cubic SnY$_3$C in #221 / DFT-r2SCAN / density: 5.66 g/cm³ / ΔE vs. competing phases: -33 meV/atom / cohesive energy E$_c$: 5.43 eV/atom / total density of states (TDOS) at E$_F$: 0.44 per eV per atom
triclinic LiNaAs$_2$S$_4$ in #1 / r²SCAN+rVV10 / density: 3.02 g/cm³ / ΔE vs. competing phases: 6 meV/atom / cohesive energy E$_c$: 3.36 eV/atom